{"compound": "Rh growth on Rh(111) by thermal ALD with alternating pulses of Rh(C2H4)2(acac) and Al(CH3)3", "system": "doses: 10 Pa for 2 s then 100 Pa for 10 s, with 5 s purges, acac: acetylacetonate", "method": "a mean-field microkinetic model on rev-vdW-DF2 (worse than guessing on published processes)", "remark": "this model missed its lab check; the model has no sink for the precursor's carbon, so any that stays limits growth; saturation is unsure, as dense layers rebuild the surface; no growth of Rh, with solid C favoured; that may be false, as this functional puts deposition too far uphill; the co-reactant alone keeps depositing its own metal", "net Rh gain per ALD cycle at a substrate temperature of 300 °C [atoms/nm²]": 0.00}